{"formula": "Cl/Si(111) with one Cl atop every surface Si atom", "case": "recoil ejection of SiCl from the surface, kick 50° from the outward normal at a random open azimuth to the group SiCl as a whole, which has 3 Si-Si bonds to the surface and whose Si lies 2.06 Å below the highest atom, 1.15 nm² cell at 0 K, one trajectory after a recoil of 8.811 eV", "xc": "r2SCAN molecular dynamics", "mag. moment on the SiCl (atomic spheres, 175.3 fs) [μ_B]": 0.02, "mag. moment on the SiCl (atomic spheres, 210.76 fs) [μ_B]": 0.16, "mag. moment on the SiCl (atomic spheres, 243.68 fs) [μ_B]": 0.22}